Simulation summary

| crystal | system | theory | closest O···Ru contact, O of the molecule to Ru of the surface [Å] | height of the precursor Ru atom above the topmost heavy atom of the undisturbed layer [Å] | Bader net charge of the adsorbate [e] |
|---|---|---|---|---|---|
| bare Ru(0001) surface | RuO4 adsorbed on a full inhibitor layer of aniline (bound by aniline → C6H6N* + ½ H2; 1.9 per nm²), simulation cell cross-section 1.57 nm² | r2SCAN+rVV10 | 1.93 | 0.3 | -1.76 |